First-principles data

* zinc-blende CdTe (F-43m), vacancy of Te next to interstitial H, in its lowest form at each charge: r²SCAN (remark: the pair may not be bound; one charge would lose its carrier to a band; not checked against measurements) trap level E$_t$ − E$_v$ (+3/+1) -0.25 eV, ∂(ε(+3/+1) − E$_{VBM}$)/∂P -194 meV/GPa, d[E$_C$ − ε(+3/+1)]/dP 274 meV/GPa
* Co1 Si2 (Fm$\bar{3}$m, #225), nickel diffusing by the vacancy mechanism, starting from Ni on Si's site and a vacancy of Si, whose lowest pair has Ni moved to Co's site: RPBE on r2SCAN geometries (remark: not checked against measurements; the host rearranges differently round the pair and the lone vacancy) solute–vacancy binding enthalpy at 0 K (positive when the pair is bound) 0.40 eV
* gaseous Ti(OEt)2, name: diethoxotitanium: G0W0@ωB97X-D3(BJ)//ωB97X-D3(BJ) (remark: not checked against measurements) BE of occupied level 1 (levels counted from the highest, degeneracies grouped) 6.5 eV, BE of occupied level 2 (levels counted from the highest, degeneracies grouped) 7.7 eV, BE of occupied level 3 (levels counted from the highest, degeneracies grouped) 10.1 eV, BE of occupied level 4 (levels counted from the highest, degeneracies grouped) 10.5 eV, BE of occupied level 5 (levels counted from the highest, degeneracies grouped) 13.2 eV, BE of occupied level 6 (levels counted from the highest, degeneracies grouped) 13.2 eV
* reaction ScI3* + SiH3* → ScI2* + SiH3I* on Sc/Si-terminated ScSi(010) (axes c < a < b): rev-vdW-DF2 (remark: this method puts whole depositions too far uphill; a pose with a barely broken bond is lower) ΔE$_{rxn}$ (species adsorbed separately) 1.63 eV
* Au (Fm$\bar{3}$m, #225), rhodium diffusing by the vacancy mechanism, on Au's site, paired with a vacancy of Au: optB86b-vdW on r2SCAN geometries (remark: the same calculation in r2SCAN missed its lab check on differences between solutes) E$_a$ for diffusion, equilibrium c$_v$ 2.01 eV, extrinsic diffusion activation energy (fixed vacancy concentration) 1.39 eV
* underdense amorphous InGaZnO$_4$ of density 4.75 g/cm³, O atom (bonded to 1 In and 2 Zn; 2.72 Å from the defect) at an O vacancy with one H 4.1 Å away (charge +1; as H on metal; the missing O was bonded to 2 Ga and 1 Zn; the metals nearest to the vacant site are Zn at 2.0 Å, Ga at 2.5 Å, Ga at 3.3 Å, In at 3.6 Å and In at 3.7 Å): r²SCAN (remark: such values missed their lab check; a learned potential made the glass; includes a lasting rearrangement of the glass) ¹⁷O C_Q 5.48 MHz, EFG asymmetry parameter η 0.04
* As$_2$Se$_3$ glass, one N2 molecule: transition-state theory on r2SCAN+rVV10 (remark: not checked against measurements; a learned potential made the glass; uncertain by an order of magnitude or more; a real film may be far more permeable; in some cells one of the path's saddles is unconfirmed, so the barrier may be too low, or a lower path may be missing, or the top is approximate, as no saddle converged, or what the saddle joins is unconfirmed, or the barrier is only a lower bound for its path) base-10 logarithm of the dilute-gas permeability P in mol/(m s Pa) at 25 °C, median across 5 cells -31.4, base-10 logarithm of the dilute-gas permeability P in mol/(m s Pa) at 200 °C, median across 5 cells -25.2, base-10 logarithm of the dilute-gas permeability P in mol/(m s Pa) at 400 °C, median across 5 cells -21.9
* elementary reaction MoO$_2$Br$_2$(ads) + SiH$_3$(ads) → MoO$_2$Br(ads) + SiH$_3$Br(ads) on Mo/Si-terminated tetr-MoSi$_2$(110): rev-vdW-DF2 (remark: close to its periodic image, so may depend on the cell's size) r(Mo···Br) of the scissile bond in the transition structure 4.67 Å, bromine-silicon distance in the activated complex (bond being formed) 3.15 Å, rigid-slab imaginary frequency at the first-order saddle point, given as a positive number 60 cm-1, net Bader charge of the adsorbate at the transition state -1.20 e, ZPE correction to the forward barrier 0.00 eV
* perovskite (BaTiO$_3$)_8 containing 6 Ba-site Sr and 6 Ti-site Zr, one quasi-random cell, stress-free, space group Cc, pseudocubic axes a ≤ b ≤ c: PBEsol on r2SCAN+rVV10 geometries (remark: not checked against measurements) mean Z*$_{aa}$(Zr) 6.14 e, mean Born charge of zirconium in the b direction 6.14 e, average dynamical effective charge of zirconium in the c direction 5.99 e, mean Z*$_{aa}$(Ti) 6.15 e, mean Born charge of titanium in the b direction 6.15 e, average dynamical effective charge of titanium in the c direction 5.41 e
* (0001) face of beta-Si$_3$N$_4$ carrying 6.0 NH$_2$ sites and 6.0 NH sites per nm², band of the N-H stretch of weakly hydrogen-bonded NH bonded to Hf and Si (one mode per cell) at the reacting site after the step N-Hf(NH2)(NMe2)2* + NH3 → N-Hf(NH2)2(NMe2)* + HNMe2 (earlier: Hf(NMe2)4 binds at N-H and loses NMe2 as HNMe2, then NH3 replaces the grafted group's NMe2 with NH2, releasing HNMe2), 1.5 nm² cell: rev-vdW-DF2 (remark: not checked against measurements; the product may have lower forms) infrared band strength per cell for out-of-plane polarisation 1.8 km/mol
* m-HfO$_2$, tungsten at the hafnium position next to tin at the hafnium position, charge -1, spin 1/2, about C1 symmetry, nucleus: Hf with 7 O at 2.05 to 2.24 Å, 3.4 Å from the atom with the most spin: r2SCAN on HSE06 geometries (remark: this charge is never the stable one; may be spin-contaminated) ∫(ρ↑ − ρ↓) dV over the atom's Voronoi cell 0.005 electrons
* Si2 Ti1 (Cmcm, #63), manganese at the titanium position: r²SCAN Bader charge on Mn 0.53 e, atomic magnetic moment of manganese 2.90 Bohr magnetons, relaxation volume ΔV$_{rel}$ -1.9 Å^3, minimum Mn-Si distance 2.56 Å